Sc on C's site in 4H-SiC [P63mc] (4H polytype, hexagonal (h) C site, charge +3, 2 unpaired electrons, Sc relaxed off the site, like an interstitial beside a vacancy, no free-carrier scattering, averaged over directions) was studied in PBEsol (partly with r2SCAN force constants) + T-matrix and Boltzmann transport (remark: the same calculation in r2SCAN missed its lab check on dopants that give free carriers; the defect's scattering is probably a little low; leaves out scattering by the defect's spin or reorientation; rough, as it's largely extrapolated to long waves; from a small supercell, whose images affect the defect strongly), where its lattice thermal conductivity at 300 K (1e21 defects/cm³) equals 49.6 W/(m K).

Within BEEF-vdW on rescaled rev-vdW-DF2 geometries, Sb in place of one Al atom 2.9 Å below the Al-terminated NiAl(100) surface (remark: the same calculation in rev-vdW-DF2 missed its lab check on pure metals) is found to have a segregation energy (from the like site 5.7 Å deep, negative if this site is favored) of -0.06 eV.

Na-doped CdTe (F-43m, 2.3×10²⁰ cm⁻³, 1.56% of Cd sites substituted) (periodic impurity array (q = 0), undoped r2SCAN+rVV10 latt. params., w/o SOC) was studied in r²SCAN (remark: the same calculation in HSE06 missed its lab check), where its calculated change in the band gap (undoped host with as many holes in jellium) equals 0.007 eV, its rise of the absorption edge (undoped host with as many holes in jellium) equals 0.168 eV, its optical effective mass (undoped host with as many holes in jellium) equals 0.601 m_e and its unscreened plasma energy (undoped host with as many holes in jellium) equals 0.720 eV.

Within LC-ωPBE-D3(BJ)/SMD//B3LYP-D4, the In-N bond-breaking step in wet etching by aqueous HF<sub>2</sub>⁻ (with InN in alkali modeled as the [In(OH)<sub>3</sub>-NH<sub>2</sub>]⁻ cluster) (3 added explicit waters, c(etchant) = 1 mol/L, via initial addition of the new group to the metal) (remark: this method missed its lab check; continuum solvation is poor at so high a charge; includes the metal's uptake of water; the metal may hold too few waters) is found to have a Gibbs energy of the first intermediate relative to the separated reactants (with the bond whole and a new group other than water on the metal, 25 °C) of -70.1 kJ/mol.

Ge-substituted Zn<sub>2</sub>SnO<sub>4</sub> (P<sub>4122</sub>) (3.12% Zn-site substitution, [Ge] = 7.7×10²⁰ cm⁻³) (ordered neutral dopants, site CN = 6 (O neighbors), undoped-host lattice (r2SCAN), site sym. 2, w/o SOC) was studied in TASK on r2SCAN geometries (remark: the same calculation in HSE06 missed its lab check; another form is close in energy, and other methods may prefer it), where its calculated change in the band gap on doping (between the host-like band edges) equals -0.181 eV.

Nb on Zr's site next to Sr on Zr's site in monoclinic ZrO2 [P21/c] (charge -2, spin 1/2, about C1 symmetry, nucleus: O with 1 Zr at 1.99 Å, 1 Nb at 2.01 Å and 1 Sr at 2.44 Å, 2.01 Å from the atom with the most spin) was studied in r2SCAN on HSE06 geometries, where its net spin on the atom (in its Voronoi cell) equals 0.036 electrons.

antimony-doped cubic SrTiO<sub>3</sub> (space group Pm-3m), 12.5% Ti-site substitution, 2.1×10²¹ cm⁻³ (neutral dopants in a periodic supercell, undoped r2SCAN lattice parameters, without SOC) was studied in HSE06 on r2SCAN geometries (remark: this method missed its lab check; forms that distort the whole host were lower), where its optical effective mass (undoped host with as many electrons in rigid bands) equals 0.729 m_e and its unscreened plasma energy (undoped host with as many electrons in rigid bands) equals 1.99 eV.

The Cd<sub>Ga</sub>-F<sub>N</sub> complex in wurtzite gallium mononitride (charge 0, spin 1/2, about C1 symmetry, nucleus: N with 4 Ga at 1.95 to 1.96 Å, 1.96 Å from the atom with the most spin) was studied in HSE06 (remark: this charge is never the stable one), where its principal ¹⁴N hyperfine value (smallest in size) equals 10.6 MHz, its principal ¹⁴N hyperfine value (middle in size) equals 10.6 MHz, its principal ¹⁴N hyperfine value (largest in size) equals 14.9 MHz and its core-polarization part of the isotropic ¹⁴N hyperfine coupling equals -1.10 MHz.

sulfur-doped cubic BN (space group F-43m), 6.25% N-site substitution, 5.3×10²¹ cm⁻³ (neutral dopants in a periodic supercell, undoped r2SCAN lattice parameters, without SOC) was studied in HSE06 on r2SCAN geometries (remark: not checked against measurements), where its Fermi level above the conduction band edge (undoped host with as many electrons in jellium) equals 1.209 eV.

A C atom (in a molecule with no bond to the surface; bonded to 3 H and C; one of 4 alike) of intact adsorbed Zr(NEtMe)4 on (0001) face of beta-Si<sub>3</sub>N<sub>4</sub> bearing 6.0 NH<sub>2</sub> and 6.0 NH species per square nanometre (adsorption density 0.67 nm⁻²) was studied in r2SCAN ΔSCF on r2SCAN+rVV10 geometries (remark: its lab check passed, but had no case like this), where its core-level C 1s binding energy (from the vacuum level of the adsorbate-free surface, calibrated to one measured line) equals 289.28 eV.

Within r2SCAN+rVV10, the reaction Ga(CH3)3(g) → Ga(CH3)2* + CH3* (dissociative adsorption; Ga(CH3)2 goes to the As atom and CH3 to the Ga atom) at two bonded surface atoms (bare Ga and bare As) on clean GaAs(110) surface under −3.0% in-plane strain (1.27 nm² supercell) is found to have a zero-point correction to the adsorption energy before reaction of 0.05 eV and a zero-point correction to the reaction energy (from the separated reactants to the product) of 0.06 eV.

Within HSE06 on r2SCAN+rVV10 geometries, an isolated slab with 2 metal-atom layers built from bulk ferroelectric Pca21 HfO<sub>2</sub> in the (010) orientation (bulk P along [001], 2 surface oxygen per face per 26 Å² cell replaced, each by 2 fluorine atoms) (remark: not checked against measurements; it may have no barrier to the lower form; only metastable; the k-mesh can miss a band edge) is found to have an ionisation energy (mean of both faces) of 11.45 eV, an electron affinity (mean of both faces) of 4.04 eV and a calculated band gap (counting any surface states) of 7.4 eV.

solid Re(Me)4O (crystal of discrete molecules packed in C2/c, 2 f.u. in the primitive cell) was studied in rev-vdW-DF2, where its density equals 2.691 g/cm³, its lattice constant along the unique axis equals 5.542 Å and its lowest optical phonon wavenumber at Γ equals 30 cm-1.

An O atom (in O2; bonded to O, and to Si of the surface) of reacted O3 (split into H2NO (with NH2 from the slab, with no bond to the surface) and O2 (on Si)) on α-cristobalite SiO<sub>2</sub>(101) slab carrying 4.9 NH<sub>2</sub> per nm² of surface (adsorption density 0.61 nm⁻²) was studied in HSE06 ΔSCF on r2SCAN+rVV10 geometries (remark: its lab check passed, but had no case like this; one of several forms of this termination; the surface is metastable, as it has a lower form; other products may be lower), where its core-level O 1s binding energy (from the vacuum level of the adsorbate-free surface, calibrated to one measured line) equals 537.13 eV and its core-level O 1s binding-energy shift (relative to the substrate's own line) equals 0.83 eV.

The band of the scissor of NH2 bonded to Mo and N (one mode per cell) at the reacting site after the step N2H4 → NHNH2* + H* (N2H4 dissociates at a bond to H) on Mo(110) covered by half a monolayer of O in 3-fold hollow sites with (2×1) periodicity (1.1 nm² surface cell) was studied in rev-vdW-DF2 (remark: not checked against measurements; the product may have lower forms), where its infrared intensity (per cell, field normal to the surface) equals 17 km/mol.

W(CH<sub>3</sub>)<sub>6</sub>_ad on the Si-terminated (112) facet of tetragonal WSi<sub>2</sub> in the presence of 14.5 preadsorbed silicon atoms per nm² (supercell area of 1.24 nm²) was studied in RPBE//rev-vdW-DF2 (remark: the same calculation in rev-vdW-DF2 missed its lab check on clean surfaces; an adsorbed state may be short-lived; the search may have missed a lower arrangement of the layer), where its adsorption energy (negative if bound) equals 0.89 eV.

Within r²SCAN, Pca2₁ ZrO<sub>2</sub>:N (3.12% anion-site substitution, 1.56% of O sites vacant for charge compensation) (epitaxially constrained to the polar phase's -2% biaxially strained (001) plane, in its own most stable orientation, Zr<sub>32</sub>O<sub>61</sub>N<sub>2</sub> cell) (remark: not checked against measurements) is found to have a shortest edge of the pseudocubic cell of 4.973 Å, a middle edge of the pseudocubic cell of 5.176 Å and a longest edge of the pseudocubic cell of 5.305 Å.

Ca<sub>Mg</sub> in MgZnSe<sub>2</sub> [P-4m2] (ordered alloy) was studied in DD-RSH-CAM (remark: a charge may not be stable), where its highest stable charge equals 2 e and its lowest stable charge equals 0.00 e.

The reaction H2O(g) → O(surface) + H2(g) on Si<sub>0.5</sub>Ge<sub>0.5</sub>(100) with the buckled-dimer p(2×2) reconstruction, originally bare, with an adsorbed O density of 3.3 atoms nm⁻² (1.23 nm² supercell) was studied in r2SCAN+rVV10 (remark: this method missed its lab check on metals; a rebuilt layer, which a real surface needn't reach; one random arrangement of the alloy), where its mean reaction energy (from zero up to this coverage) equals -1.51 eV.

Within r2SCAN on r2SCAN+rVV10 geometries, an O atom (in CH2O; bonded to C, and to 3 Co of the surface) of the adsorbed product of the step OMe* → H2C=O* + H* (earlier: OMe is adsorbed alone) on bare (0001)-oriented cobalt surface (adsorption density 1.19 nm⁻²) (remark: the product may have lower forms) is found to have a Bader charge of O (ground state) of -1.12 e, a Bader charge of O (with the core hole, counting its charge) of -0.75 e and an adsorbate's gain of Bader electrons with the core hole (which overstates the charge transfer) of 0.77.

the Co monomer on Ru(0001) with a quarter of the first-layer atoms replaced by Mg was studied in RPBE (remark: the same calculation in r2SCAN+rVV10 missed its lab check on metal adatoms; the added element's arrangement is assumed), where its adsorption energy from the free atom (negative if bound) equals -3.867 eV.

the reaction Rh(EtCp)(cod)* → Rh(cod)* + (EtCp)* on Rh(111) precovered with 5.7 CO per nm² (1.57 nm² cell, cod: 1,5-cyclooctadiene) was studied in harmonic transition-state theory on rev-vdW-DF2 (remark: this method missed its lab check on clean surfaces' barriers; any barrier to entering the layer is left out; the saddle is mainly another motion than the bond's breaking; may be too fast, as any rise to the separated fragments isn't counted), where its log10 of the reaction probability per collision from the gas (300 °C, if the layer doesn't block it) equals 0.0.

Within r2SCAN+rVV10//rev-vdW-DF2, the reaction NO* → N* + O* on Si-terminated HfSi(210) (axes b < c < a) (remark: not checked against measurements) is found to have a reaction energy (each species adsorbed separately) of -3.32 eV.

Within r2SCAN+rVV10, the reaction Mg-O + HF → Mg-F + H-O of one molecule with one Mg-O bond in vitreous CaMgSi<sub>2</sub>O<sub>6</sub> (at one 1.92 Å bond picked for a low transition state, with the attacked Mg bonded to 5 O, and the leaving O to 1 Si, 1 Mg and 1 Ca at angles of 119° and 131° to the bond) (remark: this method missed its lab check on reaction energies; a learned potential made the glass; other bonds change too; the search is unsure in glasses with a metal; the molecule falls apart with no barrier; the attacked bond doesn't fully break) is found to have a reaction energy (from the free gas and the empty glass, negative if favourable) of -1.60 eV.

An In atom (bonded to 5 O; to 6 O without the defect; 3.94 Å from the defect) at interstitial H (charge -1; as a hydroxyl; nearest metals In at 2.4 Å, In at 2.6 Å, Zn at 2.7 Å, Zn at 2.7 Å and In at 2.8 Å) in amorphous In-Zn-O with In:Zn = 2:1 was studied in HSE06 on r2SCAN geometries (remark: such values missed their lab check, which had only other elements; a learned potential made the glass; it may ionize in a larger cell; metals trap two of the electrons, and in HSE06 such forms are almost never as stable as charge +1), where its quadrupole coupling C_Q of ¹¹⁵In equals 283 MHz.

Within r²SCAN, an O atom (bonded to 3 Ga at 1.86 to 1.97 Å) in amorphous Ga2O3 (defect-free, quenched sample 6) (remark: such values missed their lab check; a learned potential made the glass) is found to have a quadrupole coupling C_Q of ¹⁷O of 4.31 MHz and a field-gradient asymmetry η of 0.50.

O on N's site with added H near the interface of Si3N4 on the polar faces of GaN (6.0 Å deep in GaN, interface 2, N-face (000-1) GaN/Si<sub>3</sub>N<sub>4</sub>) was studied in HSE06 (remark: one site in one model), where its net spin moment (charge state +1) equals 1 μB and its largest Hirshfeld spin of one atom, on Ga (charge state +1) equals 0.30 μB.

the aqueous equilibrium [Fe(C2H8N2)2(H2O)2]³⁺ + C2H8N2 ⇌ [Fe(C2H8N2)3]³⁺ + 2 H2O (ligand, in any protonation state: ethylenediamine) was studied in ωB97M-V/SMD//B3LYP-D4 with 12 explicit outer waters (remark: this method missed its lab check; the method's mean absolute error on like measurements is 2.5 log units; a structure keeps a stray imaginary mode), where its log10 of the binding constant at 25 °C equals 12.6 and its standard Gibbs energy of reaction at 25 °C equals -71.9 kJ/mol.

Within PBEsol, random substitution of silicon by sulfur in titanium disilicide (TiSi<sub>2</sub>) [Fddd] (6.2 defects per 100 lattice sites, i.e. 9% of the Si sublattice) is found to have a root-mean-square displacement of the atoms from their lattice sites of 0.07 Å and a largest principal strain against the perfect crystal at equal volume (in any cell, uncertain by up to 2 points) of 0.4 %.

Within RPBE//r2SCAN+rVV10, the reaction O-H* + Hf(NMe2)4 → O-Hf(NMe2)3* + HNMe2 (first ligand exchange) on a-InGaZnO<sub>4</sub> with 6.9 OH/nm² (1.16 nm² supercell) (remark: r2SCAN+rVV10 missed its lab check on barriers; a barrierless path may exist; a higher saddle may lie on the way; a lower path may exist; one patch of a glass that a learned potential made; the path ends above the lowest product, and the step's own rise may be far lower) is found to have an overall barrier (largest rise from any state to a later one, desorption included) of 1.48 eV.

a wurtzite-phase AlN (0001) layer between two grounded Ru (0001) contacts (8 cation planes thick, hcp Ru strained to fit the film, abrupt single-domain model, with 1 N added for each outermost cation at its top interface, polarized toward the top interface) was studied in PBEsol on r2SCAN+rVV10 geometries (remark: the same calculation in HSE06 missed its lab check), where its electron barrier (interface that the polarization points away from) equals 2.60 eV, its electron barrier (interface that the polarization points toward) equals 2.71 eV, its hole barrier (interface that the polarization points away from) equals 1.62 eV and its hole barrier (interface that the polarization points toward) equals 1.51 eV.

Within r²SCAN, the nearest metal to an H on metal at an O vacancy holding one H (charge +1) in amorphous indium gallium zinc oxide with an atomic ratio of In:Ga:Zn = 2:1:2 (remark: such values missed their lab check, which had only other elements; a learned potential made the glass; some sites include a lasting rearrangement of the glass) is found to have a size of the quadrupole coupling C_Q of ¹¹⁵In (mean over 4 sites where that is In) of 321 MHz, a size of the quadrupole coupling C_Q of ¹¹⁵In (lowest of 4 sites where that is In) of 224 MHz, a size of the quadrupole coupling C_Q of ¹¹⁵In (highest of 4 sites where that is In) of 430 MHz and a scatter (1σ) of the size of the quadrupole coupling C_Q of ¹¹⁵In (over 4 sites where that is In) of 103 MHz.